{"compound": "TiMoN2", "space_group": "P-6m2", "system": "(11-20) surface, 4.3 Å film", "method": "PBEsol", "vacuum work function [eV]": 3.91}
{"compound": "InGaS3", "space_group": "R32", "system": "(10-10) surface, 5.6 Å film", "method": "PBE+D4", "electron affinity χ [eV]": 4.33}